La2MnTiS6 (P21/c), at 300 K
functional: DFT-r2SCAN
lattice heat conductivity: 1.4 W/(m K)
isotopically pure lattice thermal conductivity: 1.4 W/(m K)
phonon thermal conductivity κph in grains of size 100 nm: 1.2 W/(m K)
phonon thermal diffusivity: 0.78 mm²/s
heat capacity at constant volume (Cv): 1.78 MJ/(m³ K)
Cv-weighted anharmonic phonon linewidth as % of frequency: 5.2

CuAlTeS (I2_12_12_1), negative charge carriers (e⁻)
functional: r2SCAN + spin-orbit coupling
thermoelectric power at room temperature and a carrier density of 1e+18 cm⁻³: -318 μV/K
thermoelectric power at room temperature and a carrier density of 1e+19 cm⁻³: -141 μV/K
thermoelectric power at room temperature and a carrier density of 1e+20 cm⁻³: -41 μV/K